Calculated properties

PBEsol on HSE06 geometries run on cubic Y2O3 (space group Ia-3), Ni on Y's site, charge -1, spin 1, on the Y site with 6 O at a mean 2.28 Å, about S6 symmetry finished: sum of Ni atomic spin populations = 1.58 electrons, sum of O atomic spin populations = 0.40 electrons, sum of Y atomic spin populations = 0.03 electrons
r2SCAN on HSE06 geometries run on rutile (TiO2), Ni incorporated on the Ti sublattice, charge +1, spin 1/2, about C1 symmetry (remark: this charge is never the stable one; the ground state is unsure) finished: sum of Ni atomic spin populations = 0.02 electrons, sum of O atomic spin populations = 1.05 electrons, sum of Ti atomic spin populations = -0.07 electrons